First-principles data

Si22C22O33H66 model of organosilicate glass (SiCOH) with a methyl-to-silicon ratio of 1, one He atom, transition-state structure in one cell's limiting constriction, whose centre lies 1.73 Å from the nearest atom of the undistorted network, shortest contact 2.23 Å from guest He to host H; r2SCAN+rVV10 (remark: the glass is a bond-switching model); QTAIM charge of He -0.01 e; maximum atomic displacement of the glass 0.86 Å; strain energy stored in the glass 0.03 eV
SiO2/Si0.75Ge0.25(001) strained to Si, Si dangling bond (backed by two Si and one Ge, a centre of the Pb family) near the interface, 0.9 Å into the Si0.75Ge0.25 from interface 1, total charge 0, reaction: Si-H + HCl → Si-Cl + H2; r2SCAN+rVV10 (remark: one path at one site in one model; not checked against measurements); forward barrier height 0.86 eV; back-reaction barrier, Eb,rev 1.72 eV; reaction energy (negative = exothermic) -0.86 eV
H at the asymmetric 70° grain boundary (10 -6 -4 1)/(8 -6 -2 -9) in hcp Ru, lowest arrangement found, 1.99 solute atoms per nm²; LAK + Landauer transport (remark: the same calculation in r2SCAN missed its lab check on pure metals' clean boundaries); solute contribution to the specific grain boundary resistance -0.004 fΩ m²; areal resistance 0.762 fΩ m²; mean electron reflectivity seen from the (10 -6 -4 1) grain 51.7 %; mean electron reflectivity seen from the (8 -6 -2 -9) grain 57.5 %; Landauer conductance divided by cross-sectional area 0.7170 ×10¹⁵ S/m²
monoclinic hafnium dioxide, (N_O + F_i) complex, charge -1, spin 1/2, on the O site with 3 Hf at a mean 2.08 Å, about C1 symmetry, nucleus: Hf with 7 O at 2.04 to 2.25 Å, 4.37 Å from the atom with the most spin; r2SCAN on HSE06 geometries (remark: this charge is never the stable one); net unpaired spin inside the atomic Voronoi polyhedron 0.004 electrons
non-crystalline InGaZnO4, O atom (neighbours Ga at 1.81 Å (which has 4 O), Zn at 1.97 Å (5 O), In at 2.10 Å (5 O); 3.6 Å from the defect) at interstitial H (charge -1; as H on metal; nearest metals Ga at 1.6 Å, Zn at 1.7 Å, In at 2.9 Å, Zn at 3.0 Å and Zn at 3.5 Å); HSE06 on r2SCAN geometries (remark: such values missed their lab check; a learned potential made the glass; usually not the lowest form at this charge; includes a lasting rearrangement of the glass); ¹⁷O quadrupole coupling constant (C_Q) -3.70 MHz; EFG asymmetry parameter η 0.87
two-atom system of uncharged Cu and Cd in free space, lowest electronic state found, head-on collision, vs. center-of-mass energy; scalar-relativistic r2SCAN (remark: not checked against measurements); distance of closest approach at 1000 eV 0.618 Å; distance of closest approach at 3000 eV 0.4468 Å
amorphous SiO2 with 4.1 OH per nm², carrying the product of O-H* + Mo(C6H6)2 → O-Mo(C6H6)(C6H6·H)*, reaction Mo(C6H6)(C6H6·H)* + H2 → MoH(C6H6)(C6H6·H)* + H* (with that H on an atom that held the fragment, and then MoC12H14 leaves to the gas), 1.45 nm² cell, gas at 10 Pa; transition-state theory on HSE06-D3(BJ)//r2SCAN+rVV10 (remark: not checked against measurements; a lower path may exist; one patch of a glass that a learned potential made; the precursor's own reaction is doubtful; the slab has a lower form; with estimated vibrations); Arrhenius parameter Ea for the rate constant from the adsorbed state at 250 °C 0.66 eV; log10 of the surface reaction rate constant relative to the adsorbed state, k in s⁻¹, T = 250 °C 5.4; log10 of the reverse rate constant in s⁻¹ at 250 °C 5.6; log10 of the reaction probability at 250 °C -8.0
AgBr(g) + e⁻ → Ag(g) + Br⁻(g); B2GP-PLYP-D3(BJ)//ωB97X-D3(BJ) (remark: not checked against measurements); thermodynamic threshold (T = 0 K) -0.50 eV
wurtzite zinc(II) oxide (P6_3mc, No. 186), (Mg_Zn + Vac_Zn) complex, charge -1, spin 1/2, about Cs symmetry, nucleus: O with 4 Zn at 1.96 to 1.99 Å, 3.01 Å from the atom with the most spin, mean of 2 alike; DFT-HSE06; Np↑ − Np↓ in the atom's PAW sphere 0.029 electrons
H-terminated Ge(100)-(2×1) (one H per dimer atom), Hf atom (in C6H18HfN3; bonded to 3 N, and to Ge of the surface) of the adsorbed product of the step Ge-H* + Hf(NMe2)4 → Ge-Hf(NMe2)3* + HNMe2, coverage 0.78 × 10¹⁴ cm⁻²; r2SCAN ΔSCF on r2SCAN+rVV10 geometries (remark: not checked against measurements; the product may have lower forms; less sure, as electrons probably drifted into a level that the hole pulls down; less sure for a transition metal in a compound); Hf 4f7/2 CLS (reference: Hf bonded to 4 N in gas-phase TDMAHf) -0.15 eV; final-state (screening) part of the Hf 4f7/2 shift (relative to Hf bonded to 4 N in gaseous Hf(NMe2)4) -1.48 eV
gaseous ScH2, name: scandium dihydride; binary-encounter-Bethe (BEB) theory on Hartree-Fock orbitals with an ωB97M-V threshold (remark: not checked against measurements; Hartree-Fock's electronic state may differ from DFT's); total electron-impact ionization cross section at the peak 5.75 Å²; electron energy at the ionization cross section maximum 54 eV
C-type yttrium(III) oxide, Ti_Y, Wyckoff 8a site, 6-fold coordinated by O, mean neighbour distance 2.28 Å; r2SCAN with HSE06 band edges (remark: a further charge may be stable; this method missed its lab check); highest stable charge state 1 e
the reaction Ti(C2H5)F3* + H* → TiF3* + C2H6* on Al-terminated γ-TiAl(110); optB88-vdW//rev-vdW-DF2 (remark: this method puts whole depositions too far uphill); ΔrE for separately adsorbed species 0.47 eV
AlHI2 adsorbed on Mo(110); detailed balance with unit sticking on RPBE//rev-vdW-DF2 (remark: the same calculation in rev-vdW-DF2 missed its lab check on binding energies; a bond is so stretched that an adsorbate may be little more than its pieces; some starts fell apart, so it may be short-lived); desorption rate constant at 200 °C, log10(k/s⁻¹) -12.3; desorption rate constant at 300 °C, log10(k/s⁻¹) -7.2; desorption rate constant at 400 °C, log10(k/s⁻¹) -3.7
the reaction CH2OH* → HCHO* + H* on Ni/Si-terminated NiSi(111); harmonic transition-state theory on optB88-vdW//rev-vdW-DF2 (remark: the same calculation in rev-vdW-DF2 missed its lab check on barriers); decadic logarithm of the forward rate coefficient in s⁻¹ at 200 °C 10.5; decadic logarithm of the forward rate coefficient in s⁻¹ at 300 °C 10.9; decadic logarithm of the forward rate coefficient in s⁻¹ at 400 °C 11.2; base-10 logarithm of the per-site reverse rate constant in s⁻¹ at 300 °C and unit coverages 0.6
CH(SiH2)CHCHCHCH ring adsorbed on Co/Si-terminated CoSi(100); RPBE//rev-vdW-DF2 (remark: the same calculation in rev-vdW-DF2 missed its lab check); formation energy E_f with respect to gaseous SiH4, CH4 and H2 5.62 eV